Calculated properties

Crystal  Space group  Method  Result
WN (tungsten mononitride)  Pm3̄m  DFT (r2SCAN)  lightness (L*) 75; a* coordinate in CIELAB color space -2; yellowness (b*) -5; CIELAB chroma C* 5
Sc2IrGa5  I4/mmm  DFT (r2SCAN)  Sc 3d orbital occupancy per atom 2.1; band center ε_3d − E_F of occupied Sc states -2.41 eV; Ir 5d orbital occupancy per atom 8.1; band center ε_5d − E_F of occupied Ir states -2.68 eV; Ga 4s orbital occupancy per atom 1.1; band center ε_4s − E_F of occupied Ga states -6.68 eV